Simulation summary

crystal  space group  case  theory  remark  result  experiment
SiB₂P₂  #109  -  r2SCAN  -  E_f -0.30 eV/atom  -
LiOH·H₂O (111̄) surface  #12  -  r2SCAN+rVV10  -  E_surf 0.41 J/m2  -
LiTi₂Co₂Rh₄Sn₃  #164  double counting: fixed, bands: pbesol, kelvin: 300  PBEsol+DMFT at 300 K with a fixed double counting, paramagnetic  -  PM-state E_gap (DMFT) 0.0 eV; effective mass enhancement from dynamical mean-field theory 2.66; Sommerfeld parameter γ per f.u. in dynamical mean-field theory (DMFT) 115.4 mJ/(mol K²); largest long-time local moment (z component, paramagnetic DMFT) 0.64 μB; largest equal-time local moment ⟨m_z²⟩^(1/2) from dynamical mean-field theory (DMFT) 1.56 μB  -
ScCuSn (331) surface  #216  -  r2SCAN  -  E_surf 1.65 J/m2  -
Cu₃VO₄  #121  -  r2SCAN  -  atomic volume 11.5 Å3/atom  -
Cr2RuS5  C2/c  -  r2SCAN+rVV10  -  highest magnetic moment on any atom 2.51 μB; saturation magnetic polarisation Js 0.00 T; magnitude of the spin polarization at the Fermi level 0.00 %; energy change from FM to the most stable non-FM ordering -21 meV per magnetic atom  -
Mo₃B (041) surface  #63  -  r2SCAN  -  work function φ 4.15 eV  -
LaGa₃O₆  #61  -  r2SCAN  -  atomic volume 12.2 Å3/atom  -
AlRuO4  P-421m  -  r2SCAN  -  modulus of rigidity (G) 115 GPa; modulus of elasticity in tension 297 GPa  -
Ti₄Cr₂AlC₅  #194  -  PBEsol  -  density ρ 5.14 g/cc; E_hull (compound itself excluded from the hull) 11 meV per atom; N(EF) 0.41 per eV per atom  -
Gd₃In₅O₁₂  #148  -  r2SCAN  the magnetic order is undecided  net spin moment 0.00 μ_B/atom  -
FeGaB  #62  -  r2SCAN  -  E_f 0.17 eV/atom  -
YMo₃O₆  #206  -  r2SCAN+U  -  compression modulus 174 GPa  -
CuFe2GeC2O4F12  C2/c  (100) surface  r2SCAN+rVV10  -  valence band maximum below the vacuum level 8.89 eV  -
NdFeO3  R-3c  -  r2SCAN+U  4f moments left out  highest magnetic moment on any atom 3.92 μB; saturation magnetic polarisation Js 0.00 T; energy change from FM to the most stable non-FM ordering -252 meV per magnetic atom  NdFeO3 (Pnma): ordered moment 4.57 μB (for Fe, 43 K); NdFeO3 (orthorhombically distorted perovskite, Pnma): saturation magnetisation 0.0062 T
NiAlSb  #11  -  r2SCAN+rVV10  -  density ρ 6.29 g/cc; E_hull (compound itself excluded from the hull) 29 meV per atom; E_coh 4.23 eV/atom; N(EF) 0.32 per eV per atom  -
KBaBi₂CrTc₃O₁₂  #146  -  r2SCAN  -  highest magnetic moment on any atom 2.30 μB; saturation magnetic polarisation Js 0.00 T; energy change from FM to the most stable non-FM ordering -173 meV per magnetic atom  -
LaAuRuO4  P21/m  -  r2SCAN  -  net spin moment 0.00 μ_B/atom  -
Ba₂Ir₂S₅  #1  -  r2SCAN  -  atomic volume 27.4 Å3/atom  -
NaCd₂InS₄  #155  -  r2SCAN+rVV10  -  density ρ 2.57 g/cc; E_hull (compound itself excluded from the hull) 274 meV per atom; E_coh 3.02 eV/atom  -
B2 TiCo  #221  no spin  r2SCAN  -  density ρ 6.90 g/cc; E_coh 4.95 eV/atom; N(EF) 1.413 per eV per atom  -
SrNiAlSi₂  #166  -  r2SCAN  -  calculated bandgap energy 0.00 eV  -
Mn2GeTaSe6  Pm  -  r2SCAN+rVV10  the magnetic order is undecided  highest magnetic moment on any atom 4.34 μB; saturation magnetic polarisation Js 0.06 T; magnitude of the spin polarization at the Fermi level 26 %; energy change from FM to the most stable non-FM ordering -59 meV per magnetic atom  -
NaLiHgO₂ (111) surface  #66  -  r2SCAN  -  E_surf 0.27 J/m2  -
CsBiSe2  C2/c  -  r2SCAN+rVV10  -  atomic volume 40.5 Å3/atom  -
Ge₂SeS  #26  -  rev-vdW-DF2  -  net spin moment 0.00 μ_B/atom  -
C15 TaV₂  #227  -  r2SCAN  -  calculated bandgap energy 0.00 eV  band gap 0 eV (C-15, a metal, no gap)
Sc₃Hf₄N₈ (201̄) surface  #12  -  r2SCAN  -  E_surf 1.43 J/m2  -
Y3NiHfN5  P-1  -  r2SCAN  -  atomic volume 12.7 Å3/atom  -
Ca₂NiMoO₆  #146  -  r2SCAN+U  -  E_f -2.40 eV/atom  -
TiMnSi₂  #55  no spin  r2SCAN  -  atomic volume 12.9 Å3/atom  -
Mn₃SnC  #221  -  r2SCAN  -  calculated bandgap energy 0.00 eV  -